Simulation summary

## β-Si3N4(0001) with 6.0 NH2 and 6.0 NH per nm², reaction N-H* + N-B(NH2)2* → (N)2B(NH2)* + NH3 (condensation; following N-H* + BCl3 → N-BCl2* + HCl and then N-BCl2* + NH3 → N-BCl(NH2)* + HCl and then N-BCl(NH2)* + NH3 → N-B(NH2)2* + HCl; the grafted B is bonded to one NH of the surface), 1.50 nm² cell
r2SCAN+rVV10 results
remark: not checked against measurements; a higher saddle may lie on the way; the saddle covers only part of the step
energy barrier: 1.60 eV
activation barrier for the reverse reaction, starting from the adsorbed products: 0.40 eV

## Ge(111) with one H on each top Ge atom, etch step (*Ge)3GeCl + H2O(g) → (*Ge)2GeCl(OH) + *GeH (H2O breaking the Ge-Ge back bond), 1.25 nm² cell
RPBE//r2SCAN+rVV10 results
remark: r2SCAN+rVV10 missed its lab check on barriers
activation energy Ea, referenced to the adsorbed state: 2.49 eV
ΔETS (relative to the separated reactants): 2.47 eV
Eb,rev: 1.15 eV